First-principles data

PBEsol, with HSE06's band energies predicts that TlHoTe2 (space group R-3m, rhombohedral) has an electron mobility along [001] (tetragonal) or [0001] (trigonal or hexagonal) of 23 cm²/(V s).
PBEsol, with HSE06's band energies gives ordered Ga0.5Al0.5Sb (space group I-42d, tetragonal) (carriers: electrons) an electron mobility along [001] (tetragonal) or [0001] (trigonal or hexagonal) of 1200 cm²/(V s), a weighted electron mobility μ(m*_DOS/m_e)^(3/2) of 700 cm²/(V s), an electron transport lifetime τ_tr of 150 fs, a magnitude of the thermoelectric power α for electron doping of 10¹⁸ cm⁻³ within that model of 380 μV/K and a conduction-band density-of-states mass from the HSE06 band structure of 0.63 m_0.
PBEsol, with HSE06's band energies predicts that 2H-tin disulfide (space group P-3m1, trigonal) (carriers: electrons) (remark: not converged) has an electron mobility along [001] (tetragonal) or [0001] (trigonal or hexagonal) of 76 cm²/(V s).
PBEsol, with HSE06's band energies gives B2AsP (space group I-42d) (carriers: electrons) (remark: not converged) an electron mobility along [001] (tetragonal) or [0001] (trigonal or hexagonal) of 600 cm²/(V s).